Formula	Space group	Case	Theory	Cubic forces at classical thermal displacements percent of harmonic	Four phonon percent of heat carrying phonons scattering	Tunnelling percent of conductivity
α-Ni₂P₂O₇	-	300 K	r²SCAN+U	13	9	10
Mg₂MnSnO₆	R3	300 K	r²SCAN+U	14	2	2
Mg2Mn3O8	C2/m	at 600 K	r²SCAN+U	19	10	8
Ba₂InO₃Br	P4/nmm	300 K	r2SCAN	18	21	15